DFT results

| Formula | System | Functional | Remark | Result |
|---|---|---|---|---|
| SiH2Cl(ads) → SiH2(ads) + Cl(ads) on Si-terminated IrSi(011) (axes b < a < c) | - | harmonic transition-state theory on r2SCAN+rVV10//rev-vdW-DF2 | the same calculation in rev-vdW-DF2 missed its lab check on barriers | log10 k_fwd (s⁻¹) at 200 °C 11.4; log10 k_fwd (s⁻¹) at 300 °C 11.7; log10 k_fwd (s⁻¹) at 400 °C 11.9; log10 of the reverse rate constant in s⁻¹ at 300 °C, per site at unit coverages 8.1 |
| CH(ad) + O(ad) → C(ad) + OH(ad) on (10-15)-oriented Ru | - | harmonic transition-state theory on RPBE//rev-vdW-DF2 | - | log10 k_fwd (s⁻¹ per site, unit coverages) at 200 °C 0.5; log10 k_fwd (s⁻¹ per site, unit coverages) at 300 °C 2.7; log10 k_fwd (s⁻¹ per site, unit coverages) at 400 °C 4.2; log10 of the reverse rate constant in s⁻¹ at 300 °C, per site at unit coverages 5.4 |
| CH3CH2CH2CH2(ads) → CH3CH2CH2CH(ads) + H(ads) on the Mo(110) surface | - | harmonic transition-state theory on r2SCAN+rVV10//rev-vdW-DF2 | the same calculation in rev-vdW-DF2 missed its lab check on barriers | log10 k_fwd (s⁻¹) at 200 °C 7.8; log10 k_fwd (s⁻¹) at 300 °C 8.8; log10 k_fwd (s⁻¹) at 400 °C 9.5; log10 of the reverse rate constant in s⁻¹ at 300 °C, per site at unit coverages 3.9 |
| *SiHF3 → *SiHF2 + *F on t-WSi2(112) (tetragonal phase, Si-terminated) | - | harmonic transition-state theory on r2SCAN+rVV10//rev-vdW-DF2 | the same calculation in rev-vdW-DF2 missed its lab check on barriers | log10 k_fwd (s⁻¹) at 200 °C 3.4; log10 k_fwd (s⁻¹) at 300 °C 4.8; log10 k_fwd (s⁻¹) at 400 °C 5.8; log10 of the reverse rate constant in s⁻¹ at 300 °C, per site at unit coverages -3.4; log10 of the probability of reaction per surface impingement from the gas at 300 °C -8.3 |
| H atom transfer from adsorbed CH2CH to the Al-terminated Al3Ta(110) surface, leaving C2H2* | - | harmonic transition-state theory on RPBE//rev-vdW-DF2 | - | log10 k_fwd (s⁻¹) at 200 °C 0.8; log10 k_fwd (s⁻¹) at 300 °C 2.8; log10 k_fwd (s⁻¹) at 400 °C 4.3; log10 of the reverse rate constant in s⁻¹ at 300 °C, per site at unit coverages 9.2 |
| CO* ⟶ C* + O* on Mo3Si(110) with Si termination | - | harmonic transition-state theory on RPBE//rev-vdW-DF2 | a much lower path may exist | log10 k_fwd (s⁻¹) at 200 °C -12.1; log10 k_fwd (s⁻¹) at 300 °C -7.9; log10 k_fwd (s⁻¹) at 400 °C -5.0; log10 of the reverse rate constant in s⁻¹ at 300 °C, per site at unit coverages 2.1; log10 of the probability of reaction per surface impingement from the gas at 300 °C -12.9 |
| the reaction TiCl* + H* → Ti* + HCl* on Si/Ti-terminated C54-TiSi2(131) (axes a < b < c) | - | harmonic transition-state theory on rev-vdW-DF2 | this method missed its lab check on barriers; freeing the products takes more than this barrier; no saddle, and the path may rise further; a reactant or product has no intact minimum | log10 k_fwd (s⁻¹ per site, unit coverages) at 200 °C -8.7; log10 k_fwd (s⁻¹ per site, unit coverages) at 300 °C -4.8; log10 k_fwd (s⁻¹ per site, unit coverages) at 400 °C -2.0 |
| surface reaction Rh(CH2CHCH2)3(ads) + O(ads) → Rh(CH2CHCH2)2(ads) + CH2CHCH2O(ads) on Rh(111) bearing 10.2 preadsorbed O per nm² | 1.57 nm² cell | harmonic transition-state theory on optB88-vdW//rev-vdW-DF2 | the same calculation in rev-vdW-DF2 missed its lab check on clean surfaces' barriers; only an estimate, as no saddle converged; may be too fast, as any rise to the separated fragments isn't counted | log10 k_fwd (s⁻¹ per site, unit coverages) at 200 °C 3.4; log10 k_fwd (s⁻¹ per site, unit coverages) at 300 °C 5.1; log10 k_fwd (s⁻¹ per site, unit coverages) at 400 °C 6.4 |